DFT results

Within DSH, F substituting for O (site 2 of 6) in Hf5ZrN4O6 (space group Cm) (8.33% F) is found to have a theoretical E_gap (HOMO-LUMO) of 0.000 eV.

Within hybrid DFT (HSE06), the neutral O vacancy (V_O) (site 3 of 5) in Ag1 Cr2 H4 O10 Sc1 (space group P-1, No. 2) (simulation box of 36 atoms) is found to have a theoretical E_gap (HOMO-LUMO) of 2.208 eV and a total spin magnetic moment of the cell of 2 Bohr magnetons.

Within r2SCAN0, a neutral Li-on-Cr antisite in NaLi2CrO4 (space group I-42m) (32-atom cell) is found to have a theoretical E_gap (HOMO-LUMO) of 1.892 eV, a total spin magnetic moment of the cell of 3 Bohr magnetons and a maximum atom-resolved spin moment of 0.873 Bohr magnetons.

Pt1 S2 Se4 Sn2 (space group P3m1, No. 156) was studied in rVV10, where its theoretical E_gap (HOMO-LUMO) equals 0.000 eV.

P substituting for S (site 3 of 5) in Sn4PtS10 (space group P-3m1) (1 in 30) was studied in HSE06+D3(BJ), where its theoretical E_gap (HOMO-LUMO) equals 0.797 eV, its total spin magnetic moment of the cell equals 1 Bohr magnetons and its maximum atom-resolved spin moment equals 0.304 Bohr magnetons.

Within hybrid DFT (HSE06), Zn substituting for Ge (site 2 of 2) in 4H-Ge (space group P63/mmc) (1 in 32) is found to have a theoretical E_gap (HOMO-LUMO) of 0.000 eV.

Within DFT (r2SCAN), a neutral Cu vacancy in Gd3Cu3Sb4 (space group I-43d) (40-atom cell) is found to have a theoretical E_gap (HOMO-LUMO) of 0.000 eV.

Within hybrid DFT (HSE06), substitutional Fe on the Se site (Fe_Se) (site 1 of 2) in beta-SeO2 (12.5% Fe-doped) is found to have a theoretical E_gap (HOMO-LUMO) of 0.629 eV, a total spin magnetic moment of the cell of 4 Bohr magnetons and a maximum atom-resolved spin moment of 3.694 Bohr magnetons.

Substitutional P on the Te site (P_Te) in ordered PbSe0.75Te0.25 (space group P4/mmm, No. 123) (substitution level 1/4) was studied in DFT (PBEsol), where its theoretical E_gap (HOMO-LUMO) equals 0.000 eV.

Substitutional Ca on the Nb site (Ca_Nb) in Al2 C1 Nb3 (space group P4_132, No. 213) (substitution level 1/12) was studied in hybrid DFT (HSE06), where its theoretical E_gap (HOMO-LUMO) equals 0.000 eV.

Neutral Ga on the As site (Ga_As) (site 1 of 4) in As4 Ga3 In4 P3 (space group Cm, No. 8) (simulation box of 42 atoms) was studied in r2SCAN+rVV10, where its theoretical E_gap (HOMO-LUMO) equals 0.000 eV.

Within r2SCAN-L, Ga19 N9 P12 Pb2 (space group P1, No. 1) (small pair separation) is found to have a theoretical E_gap (HOMO-LUMO) of 0.000 eV.

Within DD-r2SCANH, a neutral Ir-on-S antisite (site 2 of 2) in CuIrS2 (space group P21/m) (32-atom cell) is found to have a theoretical E_gap (HOMO-LUMO) of 0.824 eV, a total spin magnetic moment of the cell of 1 Bohr magnetons and a maximum atom-resolved spin moment of 0.690 Bohr magnetons.

Within SCAN0, the neutral Pb vacancy (V_Pb) (site 1 of 4) in Pb4 Se2 Sn1 Te3 (space group Cm, No. 8) (simulation box of 30 atoms) is found to have a theoretical E_gap (HOMO-LUMO) of 1.151 eV.

Within DFT (PBEsol), substitutional Pt on the Cd site (Pt_Cd) in stannite Cu2CdSiTe4 (space group I-42m, No. 121) (substitution level 1/4) is found to have a theoretical E_gap (HOMO-LUMO) of 0.000 eV.

Substitutional Ba on the Sr site (Ba_Sr) in Au4 Sn1 Sr1 (space group F-43m, No. 216) (substitution level 1/4) was studied in MS-B86bl, where its theoretical E_gap (HOMO-LUMO) equals 0.000 eV.